Calculated properties

[PET-OMat-S+D3(BJ) (machine-learned potential)] Tl8C4Te2SeS in R3m, no. 160, +1% (11-20) biaxial strain: energy difference ΔE with respect to the unstrained lattice = 1.546 meV/atom, average in-plane stress (σ_xx + σ_yy)/2 (tensile > 0) = 0.973 GPa
[PBE+U] Ba4SrCr5O14 in P-3m1, no. 164: maximum local spin moment = 2.870 μ_B
[PBE] Ti11VO24 in Pmm2: magnetization M = 0.03 μB/atom
[PET-MAD-S 1.6 (machine-learned potential)] Lu2AgTl in Fm-3m, no. 225, P = 3 GPa (remark: without LO-TO splitting): highest optical phonon frequency at Γ = 113 cm⁻¹
[PBE] AgAsS2 in R-3m, no. 166 (remark: without LO-TO splitting): highest optical phonon frequency at Γ = 255 cm⁻¹
[PBEsol] Pd3Au3Sn2 in Pmm2, no. 25, P = 8 GPa: average DOS within approximately ±0.2 eV of the Fermi level = 0.376 states/eV per atom
[PBEsol] ScAuSi in P-6m2, no. 187: enthalpy of formation = -0.84 eV/atom
[PET-OMat-S (machine-learned potential)] TiMoVN3 in Imm2, no. 44: lowest zone-center optical phonon frequency (negative if imaginary) = -196.4 cm⁻¹
[PBEsol] ReMoO6 in P4/mmm, +2% biaxial strain in the (001) plane, other dimensions held: average DOS within approximately ±0.2 eV of the Fermi level = 0.159 states/eV per atom
[rev-vdW-DF2] W2SeTe3 in Imm2, no. 44 (remark: doubtful): harmonic mean of the directional hole effective masses = 0.538 mₑ
[PBE] μ-Nb6Fe7 in R-3m, no. 166, -1% (0001) biaxial strain: mean atomic volume = 13.8 Å³ per atom
[PET-OMat-S (machine-learned potential)] gray antimony (Sb): relative total energy (Pm-3m phase taken as zero) = -56.66 meV/atom
[PBEsol] La5ScO9 in R3, no. 146: electron band mass = 1.11 mₑ
[PBE] Ca3Fe2AlSi3 in P63/mmc, no. 194: maximum local spin moment = 1.680 μ_B
[SCAN] Sb2Te3, sheet: harmonic mean of the directional hole effective masses = 0.521 mₑ
[PBEsol] Ta3CN2 in Imm2, no. 44: maximum first-shell bond length around carbon = 2.171 Å